DFT results

cubic aluminum antimonide | r2SCAN meta-GGA | lattice constant a 6.184 Å | density 4.178 g/cm³ | mean distance to the nearest neighbour 2.678 Å | shortest distance from Al to another atom 2.678 Å [experiment: a = 6.14 Å (zincblende, 298 K), density = 4218 kg/m³ (298 K)]
L11 PtPd (space group R-3m) | DFT (PBEsol) | lattice constant a 2.747 Å | lattice constant c 13.53 Å | density 17.00 g/cm³ | mean distance to the nearest neighbour 2.747 Å | shortest distance from Pt to its first shell of neighbours 2.747 Å | longest distance from Pt to its first shell of neighbours 2.756 Å
Bi3SbSe3Te3 (space group Cm), +1% biaxial strain in the (001) plane | r2SCAN meta-GGA | lattice constant a 21.29 Å | lattice constant b 4.299 Å | lattice constant c 7.334 Å | density 6.844 g/cm³ | mean distance to the nearest neighbour 2.942 Å | shortest distance from Se to its first shell of neighbours 2.830 Å
Pb2Fe3O5 (space group P2/m) | PBE+U | lattice constant a 4.065 Å | lattice constant b 3.627 Å | lattice constant c 10.37 Å | β of the conventional cell 101.3 °
CdI2-type hafnium diselenide, ε_biax = +3% in the (0001) plane | PBE+D3(BJ) | lattice constant a 3.825 Å | lattice constant c 6.005 Å | density 7.344 g/cm³ | mean distance to the nearest neighbour 2.690 Å | shortest distance from Hf to its first shell of neighbours 2.690 Å | longest distance from Hf to its first shell of neighbours 2.690 Å [experiment: unstrained HfSe2 (P-3m1): density = 7.46 g/cm³; unstrained HfSe2 (octahedral coordination, P-3m1): a = 3.748, c = 6.159 Å]
Ba2HfTaO6 (space group P4/mmm), -3.6% uniaxial strain along [001] | DFT (PBE) | lattice constant a 4.201 Å | lattice constant c 8.046 Å | density 8.538 g/cm³ | mean distance to the nearest neighbour 2.218 Å | shortest distance from Ta to its first shell of neighbours 1.975 Å | longest distance from Ta to its first shell of neighbours 2.100 Å
cubic Gd3Sc8Ru4 (space group Fm-3m, No. 225) | PBE+U | lattice constant a 13.73 Å
orthorhombic Tb8Fe5B12 (space group Immm, No. 71) | DFT (PBE) | lattice constant a 3.660 Å | lattice constant b 7.228 Å | lattice constant c 26.18 Å
ZrS2 (space group Fm-3m) | DFT (PBEsol) | lattice constant a 6.189 Å | density 4.353 g/cm³ | mean distance to the nearest neighbour 2.680 Å | shortest distance from Zr to another atom 2.680 Å [experiment: ZrS2 (hexagonal, P-3m1): density = 3.87 g/cm³]
monoclinic Cs3KAg2Sb2 (space group Pm, No. 6), ε_biax = -3% in the (001) plane | DFT (PBE) | lattice constant a 6.723 Å | lattice constant b 6.594 Å | lattice constant c 7.721 Å | density 4.528 g/cm³ | mean distance to the nearest neighbour 3.279 Å | shortest distance from Cs to its first shell of neighbours 3.785 Å
Cd4Mn2Se3Te3 (space group Pm) | DFT (PBE) | lattice constant a 7.744 Å | lattice constant b 4.484 Å | lattice constant c 10.88 Å | density 5.182 g/cm³ | mean distance to the nearest neighbour 2.678 Å | β of the conventional cell 90.17 °
orthorhombic Cu5NiO4 (space group Pmn2_1, No. 31) | PBE+U | lattice constant a 9.963 Å | lattice constant b 5.270 Å | lattice constant c 4.656 Å
monoclinic Bi2Sb2Se3Te3 (space group Cm, No. 8), pressure: 3 GPa | PBE+D3(BJ) | lattice constant a 19.09 Å | lattice constant b 4.136 Å | lattice constant c 7.164 Å | density 7.580 g/cm³ | mean distance to the nearest neighbour 2.891 Å | shortest distance from Bi to its first shell of neighbours 2.846 Å
cubic CsKMnH6 (space group F-43m, No. 216) | DFT (PBEsol) | lattice constant a 8.519 Å | density 2.503 g/cm³ | mean distance to the nearest neighbour 1.957 Å
trigonal VWSSe3 (space group P3m1, No. 156), ε_biax = +1% in the (0001) plane | PBE+D3(BJ) | lattice constant a 3.279 Å | lattice constant c 12.37 Å | density 7.264 g/cm³ | mean distance to the nearest neighbour 2.471 Å | shortest distance from S to its first shell of neighbours 2.424 Å | longest distance from S to its first shell of neighbours 2.424 Å
trigonal Au3In (space group P-3m1, No. 164) | DFT (PBEsol) | lattice constant a 3.118 Å | lattice constant c 8.775 Å | density 15.86 g/cm³ | mean distance to the nearest neighbour 2.829 Å | shortest distance from Au to another atom 2.820 Å
orthorhombic TiVSi4 (space group Amm2, No. 38), ε_biax = +2.4% in the (001) plane | DFT (PBEsol) | lattice constant a 3.637 Å | lattice constant b 3.537 Å | lattice constant c 12.79 Å | density 4.261 g/cm³ | mean distance to the nearest neighbour 2.510 Å | shortest distance from Ti to its first shell of neighbours 2.594 Å
monoclinic MoSi3C4 (space group Cm, No. 8), under uniaxial strain of -1% in the [001] direction | DFT (PBE) | lattice constant a 20.85 Å | lattice constant b 3.160 Å | lattice constant c 5.469 Å | density 4.250 g/cm³ | mean distance to the nearest neighbour 1.908 Å | shortest distance from C to its first shell of neighbours 1.857 Å
trigonal ordered SnS0.5Se1.5 (space group P-3m1, No. 164), ε_biax = +1.5% in the (0001) plane | PBE+D3(BJ) | lattice constant a 3.855 Å | lattice constant c 23.41 Å | density 5.582 g/cm³ | mean distance to the nearest neighbour 2.703 Å | shortest distance from S to its first shell of neighbours 2.643 Å | longest distance from S to its first shell of neighbours 2.643 Å
TiMoCo4 (space group F-43m) | DFT (PBEsol) | lattice constant a 6.532 Å | density 9.047 g/cm³ | mean distance to the nearest neighbour 2.436 Å
cubic barium titanate (space group Pm-3m, No. 221), ε_biax = +1% in the (111) plane | DFT (PBE) | lattice constant a 4.050 Å | density 5.832 g/cm³ | mean distance to the nearest neighbour 2.190 Å | shortest distance from Ti to its first shell of neighbours 2.025 Å | longest distance from Ti to its first shell of neighbours 2.025 Å | strain normal to the (111) plane -0.502 % [experiment: unstrained BaTiO3 (E2_1 (perovskite type), Pm-3m): a = 3.98 Å; unstrained BaTiO3 (cubic perovskite, Pm-3m): density = 6 g/cm³ (approximate)]
C14 Laves phase TiFe2 (space group P6_3/mmc, No. 194), ε_biax = -2% in the (11-20) plane | DFT (PBEsol) | lattice constant a 4.589 Å | lattice constant c 7.474 Å | density 7.626 g/cm³ | mean distance to the nearest neighbour 2.386 Å | shortest distance from Ti to its first shell of neighbours 2.659 Å | longest distance from Ti to its first shell of neighbours 2.863 Å [experiment: unstrained TiFe2 (hexagonal, P63/mmc): a = 4.78, c = 7.806 Å]
WMoMnB2 (space group Cmmm), -2.25% biaxial strain in the (001) plane | DFT (PBEsol) | lattice constant a 7.931 Å | lattice constant b 7.946 Å | lattice constant c 3.213 Å | density 11.69 g/cm³ | mean distance to the nearest neighbour 2.103 Å | shortest distance from Mo to its first shell of neighbours 2.296 Å
hexagonal Fe3Al4Sn6 (space group P6_3/mmc, No. 194) | DFT (PBE) | lattice constant a 8.186 Å | lattice constant c 8.410 Å
α-germanium nitride, ε_biax = -2.4% in the (0001) plane | DFT (PBE) | lattice constant a 8.098 Å | lattice constant c 6.096 Å | density 5.256 g/cm³ | mean distance to the nearest neighbour 1.832 Å | shortest distance from N to its first shell of neighbours 1.821 Å | longest distance from N to its first shell of neighbours 1.856 Å [experiment: unstrained Ge3N4 (α, P31c): a = 8.196, c = 5.93 Å, density = 5.25 g/cm³]
trigonal Ni4Cu5Sn3 (space group P3m1, No. 156) | DFT (PBEsol) | lattice constant a 4.206 Å | lattice constant c 10.29 Å | density 9.573 g/cm³ | mean distance to the nearest neighbour 2.552 Å
orthorhombic ordered Mg0.5Zn0.5O (space group Pmma, No. 51), ε_biax = +2% in the (100) plane | PBE+D3(BJ) | lattice constant a 4.242 Å | lattice constant b 3.559 Å | lattice constant c 6.126 Å | density 4.369 g/cm³ | mean distance to the nearest neighbour 2.041 Å | shortest distance from O to its first shell of neighbours 2.033 Å
Sc4GaN5 (space group R-3m) | DFT (PBE) | lattice constant a 3.171 Å | lattice constant c 38.36 Å | density 4.766 g/cm³ | mean distance to the nearest neighbour 2.227 Å
monoclinic GaAlO3 (space group Cm, No. 8), ε_biax = -2% in the (100) plane | DFT (PBE) | lattice constant a 12.42 Å | lattice constant b 2.951 Å | lattice constant c 5.677 Å | density 4.741 g/cm³ | mean distance to the nearest neighbour 1.833 Å | shortest distance from O to its first shell of neighbours 1.779 Å
TiTa7Al2C6 (space group P3m1), -1.5% biaxial strain in the (0001) plane | r2SCAN meta-GGA | lattice constant a 3.074 Å | lattice constant c 24.40 Å | density 11.98 g/cm³ | mean distance to the nearest neighbour 2.256 Å | shortest distance from C to its first shell of neighbours 2.102 Å | longest distance from C to its first shell of neighbours 2.236 Å
orthorhombic KLaRu2O6 (space group Amm2, No. 38), ε_biax = +4.5% in the (001) plane | DFT (PBEsol) | lattice constant a 7.686 Å | lattice constant b 3.361 Å | lattice constant c 9.701 Å | density 6.310 g/cm³ | mean distance to the nearest neighbour 2.114 Å | shortest distance from O to its first shell of neighbours 1.903 Å
rhombohedral In4GaAsSb4 (space group R-3m, No. 166), pressure: 1 GPa | r2SCAN meta-GGA | lattice constant a 4.148 Å | lattice constant c 52.00 Å | density 7.015 g/cm³ | mean distance to the nearest neighbour 2.906 Å | shortest distance from Ga to its first shell of neighbours 2.864 Å | longest distance from Ga to its first shell of neighbours 2.864 Å